GGA-PBEsol predicts that WHf2O6 [C2] has a mean interatomic distance between hafnium and its 4 nearest neighbouring atoms of 1.942 Å.
HSE predicts that ordered Hf1.5Zr0.5N2Se [Cm] has a mean interatomic distance between hafnium and its 4 nearest neighbouring atoms of 2.135 Å and a mean interatomic distance between zirconium and its 4 nearest neighbouring atoms of 2.146 Å.
HSE predicts that ordered Hf0.5Zr1.5N2Se [Cm] has a mean interatomic distance between hafnium and its 4 nearest neighbouring atoms of 2.135 Å and a mean interatomic distance between zirconium and its 4 nearest neighbouring atoms of 2.146 Å.